formula; space group; theory; remark; magnetization M [μ_B/atom]
GaSmRbH₇; P2₁; r²SCAN; 4f moments left out; 0.0
Ga₂Au₂SiO₄; P4̄; r²SCAN; -; 0.0
BaSn2O5; C2/c; r²SCAN; -; 0.0
Fe7(BF4)F20; P1; r²SCAN+U; -; 0.2
Ga₂AgPd; P2₁/m; r²SCAN; -; 0.0
Zr₂O₆C; P1̄; r²SCAN+rVV10; -; 0.0
Bi; C2/m; r²SCAN+rVV10; -; 0.0
Cr₂AlFeO₆; R3; r²SCAN+U; -; 0.1
Pb₅NiHo; I4/mcm; r²SCAN; 4f moments left out; 0.0
AlFe₄GeO₈; R3; r²SCAN; -; 1.2
Fe7Sb10O18Br8; P-1; r²SCAN+U+rVV10; the magnetic order is undecided; 0.3
K3CuSb2; P21/c; r²SCAN; -; 0.0
Ti₃MgO₄; Fm3̄m; r²SCAN+U; -; 0.0
RhAlS₃; P2₁/m; r²SCAN+rVV10; -; 0.0
PtHf₄Si₅; P4₂/nmc; r²SCAN; -; 0.0
Ta₆Hf₅Ba₄Li₂O₂₃; P3̄m1; r²SCAN; -; 0.0
ZrNb2MnFe4; R3m; r²SCAN; the magnetic order is undecided; 1.2
VTiTbN₄; P1̄; r²SCAN+rVV10; 4f moments left out; 0.0
HfPdF₆; R3̄; r²SCAN; -; 0.0
MgY₂SiO₆; P2₁/c; r²SCAN+U; -; 0.0
Mo5O12; Ia-3d; r²SCAN+U; -; 0.0
PtCaBaAs₂; Pnma; r²SCAN; -; 0.0
MoHgAg₂S₄; I4̄2m; r²SCAN; -; 0.0
NaNi4O8; Cmcm; r²SCAN; the magnetic order is undecided; 0.1